First-principles data

compound & space group & theory & remark & formation energy per atom [eV/atom] \\
\hline
Mn8B3C & P422, No. 89 & GGA-PBEsol & - & -0.36 \\
PdRbKO2 & C2/m, No. 12 & MACE-MPA-0 (machine-learned potential) & - & -1.08 \\
Cu2KAs2 & I4/mmm, No. 139 & DFT-LDA & doubtful: it includes the strain energy of another functional's geometry & -0.21 \\
CSi9 & I-4, No. 82 & DFT-LDA & doubtful: it includes the strain energy of another functional's geometry & 0.06 \\